compound & space group & system & functional & computed band gap [eV] & experiment \\
\hline
ordered Mg$_{0.75}$Hg$_{0.25}$Se & P$\bar{4}$3m, no. 215 & at the lattice parameters of Mg$_3$HgS$_4$ & DFT-LDA & 1.8 & - \\
Sn3SiGe4 & Cm & at 0.5 GPa & HSE06 hybrid DFT & 0.0 & - \\
AuLa$_2$Pt & P4/mmm, no. 123 & - & HSE06 hybrid DFT & 0.0 & - \\
ordered SrTa$_{0.5}$Nb$_{0.5}$F$_7$ & Pm, no. 6 & - & HSE06 hybrid DFT & 6.9 & - \\
ordered FrRb$_{1.5}$K$_{0.5}$H$_3$ & Cm, no. 8 & - & r2SCAN meta-GGA & 2.7 & - \\
Ba2TaO4 & I4/mmm & at 2 GPa & HSE12 & 0.0 & - \\
MgCd3Pb2O8 & R-3m & on the lattice of MgCd3Sn2O8 & GGA-PBEsol & 0.0 & - \\
gray tin (Sn) & - & +6.75% shear, axes [110] and [001] & GGA-PBEsol & 0.0 & unstrained Sn (α (gray tin), Fd-3m): band gap = 0.0 eV (zero-gap) \\